With N12, we obtain for GaRh₆Mo (space group P4/mmm, tetragonal) a formation energy of -0.3 eV/atom.
Calculations on Zr₂MgO₅ (space group Cmcm, orthorhombic) with r2SCAN+rVV10 yield a formation energy of -3.5 eV/atom.
With DFT (r2SCAN), we obtain for ordered Mg₀.₆Hg₀.₄Se (space group R3m, rhombohedral) a formation energy of -1.0 eV/atom.
With SevenNet-l3i5+D3(BJ) (machine-learned potential), we obtain for ZnSr₄S₅ (space group I4/mmm, tetragonal) a formation energy of -1.9 eV/atom.
Calculations on LaRb₂CsI₆ (space group R3, rhombohedral) with DFT-PBEsol yield a formation energy of -1.7 eV/atom.
With DFT (r2SCAN), we obtain for Mg4Se3Te (space group Cm) a formation energy of -1.4 eV/atom.
With hybrid DFT (HSE06), we obtain for ScGaK₂O₄ (space group P2/m, monoclinic) a formation energy of -2.3 eV/atom.
With PET-MAD-S 1.6 (machine-learned potential), we obtain for Zn₂SnCdTe₄ (space group C2/m, monoclinic) a formation energy of -0.3 eV/atom.
With DFT (r2SCAN), we obtain for Au2ZrCl6 (space group P-3m1) a formation energy of -1.1 eV/atom.
Calculations on TiTaN₂ (space group Cmc2₁, orthorhombic) with r2SCAN+SOC yield a formation energy of -1.4 eV/atom.
With DFT-PBEsol, we obtain for zircon VDyO₄ a formation energy of -3.0 eV/atom.
Calculations on Nb₂W₂CN (space group P3m1, trigonal) with DFT (r2SCAN) yield a formation energy of -0.4 eV/atom.
With DFT (r2SCAN), we obtain for Sn₄GaZnMn₆ (space group P6/mmm, hexagonal) (remark: doubtful) a formation energy of 0.0 eV/atom.
Calculations on SnCuRuMg (space group F4̄3m, cubic) with DFT (r2SCAN) yield a formation energy of 0.0 eV/atom.
Calculations on LiGeP (space group R3m, rhombohedral) with WC (remark: doubtful: it includes the strain energy of another functional's geometry) yield a formation energy of -0.3 eV/atom.
Calculations on Zn6SeS5 (space group P31m) with MS2 (remark: doubtful: it includes the strain energy of another functional's geometry) yield a formation energy of -0.8 eV/atom.
With hybrid DFT (HSE06), we obtain for Ta3Mn3Ir3Al2Tl (space group Imm2) a formation energy of -0.2 eV/atom.
With DFT-PBEsol, we obtain for TaTi3Si4 (space group Pmm2) a formation energy of -0.5 eV/atom.
With DFT (r2SCAN), we obtain for InTi₂Si (space group P4/mmm, tetragonal) a formation energy of -0.4 eV/atom.
With MACE-MPA-0+D3(BJ) (machine-learned potential), we obtain for Sb₂OSe₂ (space group C2/m, monoclinic) a formation energy of -0.7 eV/atom.
With DFT-PBEsol, we obtain for Hg3BiClI2 (space group Pm) a formation energy of -0.3 eV/atom.
Calculations on V4LiCuC2 (space group P-6m2) with SOGGA11 yield a formation energy of -0.4 eV/atom.
Calculations on Mg5PdAl (space group P4/mmm) with DFT (r2SCAN) yield a formation energy of -0.2 eV/atom.
Calculations on Zn₃Al (space group R3̄m, rhombohedral) with r2SCAN+D3(BJ) yield a formation energy of 0.0 eV/atom.
Calculations on PtTiSi (space group F4̄3m, cubic) with DFT-PBEsol yield a formation energy of -1.0 eV/atom.
With PET-OMat-S (machine-learned potential), we obtain for W₂V (space group I4/mmm, tetragonal) a formation energy of -0.1 eV/atom.
With hybrid DFT (HSE06), we obtain for Sr2CaMgZn2N4 (space group Amm2) a formation energy of -0.4 eV/atom.
With PET-OMAD-S (machine-learned potential), we obtain for CdCN₂ (space group R3̄m, rhombohedral) a formation energy of 0.0 eV/atom.
Calculations on Ge2Si (space group P-62m) with DFT (r2SCAN) yield a formation energy of 0.6 eV/atom.
With hybrid DFT (HSE06), we obtain for GaNiTi (space group I4mm, tetragonal) a formation energy of -0.4 eV/atom.
Calculations on Co₂ZrSi₂ (space group I4/mmm, tetragonal) with OFR2 (remark: doubtful: it includes the strain energy of another functional's geometry) yield a formation energy of -0.8 eV/atom.
Calculations on SnZnRhRu (space group F4̄3m, cubic) with r2SCAN+rVV10 yield a formation energy of -0.3 eV/atom.